Computed values

CuAgCr$_2$Ti$_2$S$_8$ (Imm2, orthorhombic) (+3% axial strain along [100] at fixed cross-section) was studied in CHGNet 0.3.0 (machine-learned potential), where its strain-induced change in total energy equals 5.381 meV per atom and its uniaxial stress σ (positive in tension) equals 2.920 GPa. rock-salt SiC (Fm-3m) was studied in LDA (remark: doubtful: it includes the strain energy of another functional's geometry), where its energy per atom referenced to the P3m1 structure equals 673.7 meV per atom.